DFT results

crystal & space group & system & method & remark & γ$_{surf}$ [J/m²] \\
\hline
YCoAl$_2$(001) & Cmcm, no. 63 & t$_{film}$ = 14.0 Å & r2SCAN+rVV10+SOC & doubtful: it includes the strain energy of another functional's geometry & 1.86 \\
Sc2Mn2CSi2 & I4/mmm & (100) surface, 5.7 Å film & DFT-PBEsol & - & 1.98 \\
Au$_3$In$_2$Sn(010) & P2$_1$/m, no. 11 & t$_{film}$ = 7.7 Å & MS-B86bl & doubtful: it includes the strain energy of another functional's geometry & 0.53 \\
CaSc$_2$Zn$_9$(100) & C2/m, no. 12 & t$_{film}$ = 4.3 Å & HISS & doubtful: it includes the strain energy of another functional's geometry & 1.24 \\
InGaAs2 & P-4m2 & (100) surface, 6.2 Å film & HISS & doubtful: it includes the strain energy of another functional's geometry & 0.71 \\
orthorhombic potassium cyanide(001) & Pmmn, no. 59 & t$_{film}$ = 21.1 Å & DFT (LDA) & - & 0.46 \\
HfV$_2$P(100) & Cmcm, no. 63 & t$_{film}$ = 6.7 Å & MACE-MPA-0 (machine-learned potential) & - & 2.39 \\
TaCu(101) & P4/nmm, no. 129 & t$_{film}$ = 10.4 Å & r2SCAN+SOC & doubtful: it includes the strain energy of another functional's geometry & 2.51 \\
Hf$_2$TaC$_2$N(11$\bar{2}$0) & P3m1, no. 156 & t$_{film}$ = 8.0 Å & HSE12s & doubtful: it includes the strain energy of another functional's geometry & 3.46 \\
Hf$_2$PtGa$_2$(100) & C2/m, no. 12 & t$_{film}$ = 9.0 Å & optB88-vdW & doubtful: it includes the strain energy of another functional's geometry & 1.88 \\
RuIrO$_4$(010) & Cmmm, no. 65 & t$_{film}$ = 9.5 Å & DFT-PBEsol & - & 1.52 \\
Ga3Al2Sb5 & C2 & (100) surface, 14.5 Å film & rev-vdW-DF2 & doubtful: it includes the strain energy of another functional's geometry & 0.78 \\
NiAlS2 & I-42d & (110) surface, 7.3 Å film & DFT-PBEsol & - & 0.56 \\
Co2PtNi & I4/mmm & (100) surface, 5.4 Å film & WC & doubtful: it includes the strain energy of another functional's geometry & 2.90 \\
CsPdBr$_3$(010) & C2/m, no. 12 & t$_{film}$ = 5.4 Å & PET-OMat-S (machine-learned potential) & - & 0.04 \\
α-UO3 & P-3m1 & (10-10) surface, 16.3 Å film & DFT-r2SCAN & - & 0.73 \\
MgSc$_5$Ni$_4$(110) & P4/mmm, no. 123 & t$_{film}$ = 4.5 Å & DFT-PBEsol & - & 1.28 \\
MgRuIrSn & F-43m & (110) surface, 8.9 Å film & DFT (LDA) & doubtful: it includes the strain energy of another functional's geometry & 2.13 \\
Li$_2$BaSiTe$_4$(100) & I$\bar{4}$2m, no. 121 & t$_{film}$ = 15.0 Å & PET-MAD-S 1.6 (machine-learned potential) & - & 0.30 \\
Cs$_2$PbCl$_2$At$_2$(100) & I4/mmm, no. 139 & t$_{film}$ = 8.5 Å & DFT (LDA) & doubtful: it includes the strain energy of another functional's geometry & 0.21 \\
ScIn$_2$N$_3$(11$\bar{2}$0) & P3m1, no. 156 & t$_{film}$ = 7.0 Å & DFT-r2SCAN & - & 1.57 \\
Ni3InAl2 & P4/mmm & (110) surface, 8.3 Å film & DFT (LDA) & doubtful: it includes the strain energy of another functional's geometry & 1.68 \\
Y$_3$CuZn$_2$(110) & P4/mmm, no. 123 & t$_{film}$ = 9.8 Å & DFT-r2SCAN & - & 1.14 \\
Fe$_4$PdNi$_7$(001) & P$\bar{1}$, no. 2 & t$_{film}$ = 12.3 Å & EAM (force field) & - & 1.55 \\